Computed values

At the LAK + Boltzmann transport with a constant mean free path level, Y6Pt13Al4 (Im-3m, #229) (r2SCAN structure) (remark: not checked against measurements) shows a transverse orbital magnetoresistance Δρ/ρ (averaged over three axes, with field times mean free path at 100 T nm) of 3.4 %, a transverse orbital magnetoresistance Δρ/ρ (averaged over three axes, with field times mean free path at 1000 T nm) of 65 %, a longitudinal orbital magnetoresistance Δρ/ρ (averaged over three axes, with field times mean free path at 100 T nm) of 2.0 % and a longitudinal orbital magnetoresistance Δρ/ρ (averaged over three axes, with field times mean free path at 1000 T nm) of 29 %. At the r2SCAN + Boltzmann transport with a constant mean free path level, OsAl (Pm-3m, #221) (r2SCAN structure) (remark: not checked against measurements) shows a transverse orbital magnetoresistance Δρ/ρ (averaged over three axes, with field times mean free path at 100 T nm) of 0.49 %, a transverse orbital magnetoresistance Δρ/ρ (averaged over three axes, with field times mean free path at 1000 T nm) of 14 %, a longitudinal orbital magnetoresistance Δρ/ρ (averaged over three axes, with field times mean free path at 100 T nm) of 0.11 % and a longitudinal orbital magnetoresistance Δρ/ρ (averaged over three axes, with field times mean free path at 1000 T nm) of 2.6 %. At the PBEsol + Boltzmann transport with a constant mean free path level, B2 ScRh (Pm-3m) (r2SCAN structure) (remark: not checked against measurements) shows a transverse orbital magnetoresistance Δρ/ρ (averaged over three axes, with field times mean free path at 100 T nm) of 3.1 %, a transverse orbital magnetoresistance Δρ/ρ (averaged over three axes, with field times mean free path at 1000 T nm) of 63 %, a longitudinal orbital magnetoresistance Δρ/ρ (averaged over three axes, with field times mean free path at 100 T nm) of 0.29 % and a longitudinal orbital magnetoresistance Δρ/ρ (averaged over three axes, with field times mean free path at 1000 T nm) of 3.0 %. At the PBEsol + Boltzmann transport with a constant mean free path level, Sc2Ni2In (P4/mbm, #127) (r2SCAN structure) (remark: not checked against measurements) shows a transverse orbital magnetoresistance Δρ/ρ (averaged over three axes, with field times mean free path at 100 T nm) of 2.8 %, a transverse orbital magnetoresistance Δρ/ρ (averaged over three axes, with field times mean free path at 1000 T nm) of 53 %, a longitudinal orbital magnetoresistance Δρ/ρ (averaged over three axes, with field times mean free path at 100 T nm) of 0.77 % and a longitudinal orbital magnetoresistance Δρ/ρ (averaged over three axes, with field times mean free path at 1000 T nm) of 9.6 %.